Calculated properties

| Formula | Symmetry | System | Functional | Remark | Result |
|---|---|---|---|---|---|
| CaFeCoP2 | I-4m2, tetragonal | - | MACE-MPA-0 (machine-learned potential) | without LO-TO splitting | highest optical phonon frequency at Γ 343 1/cm |
| ZrSiC2 | P6_3mc, hexagonal | - | r2SCAN | - | enthalpy of formation -0.11 eV per atom |
| Cu3Au-type TiIr3 | - | at 5 gigapascals | PBEsol+DMFT | - | maximum dynamically screened moment of a d shell in the paramagnetic state 0.039 Bohr magnetons; max. d-shell μ_inst 1.567 Bohr magnetons; mass enhancement factor 1.015 |
| ZnInGaZrN4 | Pm, monoclinic | - | HSE06 | - | theoretical electronic band gap 1.61 eV |